When Sr2Pt6BC in P4mm (2 + 2 superlattice) is calculated with vdW-DF3-opt1, the density of states within about 0.4 eV of the Fermi level is 0.280 states/eV per atom. When GaBiSe in C2/m is calculated with DFT-LDA (remark: doubtful: it includes the strain energy of another functional's geometry), the formation energy is -0.28 eV per atom. When EuCaMgPAs in #36 is calculated with GGA-PBEsol, the formation energy is -1.10 eV per atom. We ran MACE-MPA-0 (machine-learned potential) on the gadolinium lutetium copper silicide GdLuCu2Si2 in #164 ((1,1) superlattice) and found that its bulk modulus is 88 GPa. We ran HSE on Mg3ZnSe2S2 in #35 ((1,1) superlattice) and found that its calculated band gap is 3.45 eV. We ran PET-OMAD-S (machine-learned potential) on Y3PAs2 in #139 and found that its formation energy is -1.62 eV per atom. When Nb2V2Pt intermetallic in #10 ((1,1) superlattice) is calculated with MS2 (remark: doubtful: it includes the strain energy of another functional's geometry), the formation energy is -0.20 eV per atom. When the cesium potassium barium antimonide CsKBa2Sb2 in #187 ((2,2) superlattice) is calculated with r²SCAN, the bulk modulus is 23 GPa. When Ag2Zn2InGa in Pm is calculated with HSE, the formation energy is 0.03 eV per atom. When the manganese cobalt germanide MnCo2Ge in #225 is calculated with r²SCAN, the volume is 11.5 Å³ per atom. When VSiO2 in #166 is calculated with BEEF-vdW (remark: doubtful: it includes the strain energy of another functional's geometry), the formation energy is -1.64 eV per atom. When ErPdAsP in #129 is calculated with PBEsol+U (remark: doubtful: the run may have ended in a false, metastable or unconverged electronic or spin state), the volume is 18.6 Å³ per atom.